First-principles data

compound	case	functional	remark	Al 2p3/2 CLS (ref. Al bonded to 3 C in TMAl gas) [eV]	initial-state part of the Al 2p3/2 shift (relative to Al bonded to 3 C in gaseous AlMe3) [eV]	final-state (screening) part of the Al 2p3/2 shift (relative to Al bonded to 3 C in gaseous AlMe3) [eV]
non-crystalline Al₂O₃ carrying 7.2 OH per nm² of surface	Al atom (bonded to 3 C, and to O of the surface) of intact adsorbed AlMe3, θ = 0.90 nm⁻²	r2SCAN ΔSCF on r2SCAN+rVV10 geometries	not checked against measurements; one small patch, and a learned potential made the glass; the surface is metastable, as it has a lower form; at best metastable, as a reacted form is lower; a bond of the surface opens	-2.34	-1.32	-1.02